crystal, symmetry, system, method, result
BaNi4O8, "R-3m, #166", -, "Meep, on r2SCAN+U with the gap of HSE06", wire-grid extinction ratio (ER) at λ = 193 nm 10.7 dB; transmission of the wire grid at 193 nm 25 %
Hf3Nb2B6, Cmmm, (081) surface, r²SCAN, electron work function 4.41 eV